Simulation summary

[DFT-PBEsol] TiTaAlC (P-3m1, no. 164), P-3m1-ordered, unlike-pair fraction 0%: electronic DOS in a window of about ±0.4 eV centered on the Fermi energy = 0.327 states/eV per atom